Computed values

At the r²SCAN level, tetragonal In14SnBi in P4/mmm shows an average In Bader charge of 0.03 e, an average Sn Bader charge of -0.15 e and an average Bi Bader charge of -0.26 e.